- wurtzite GaN in P6<sub>3</sub>mc, (Mn<sub>Ga</sub>–Cd<sub>Ga</sub>) defect complex, charge 0, spin 3/2, about Cs symmetry, nucleus: Ga with 4 N at 1.94 to 1.95 Å, 3.22 Å from the atom with the most spin, mean of 2 alike: HSE (remark: the isotropic part lacks core polarization) smallest-magnitude principal value of the ⁶⁹Ga hyperfine tensor 16.9 MHz, ⁶⁹Ga A-tensor eigenvalue of intermediate magnitude 18.1 MHz, ⁶⁹Ga A-tensor eigenvalue of largest magnitude 22.5 MHz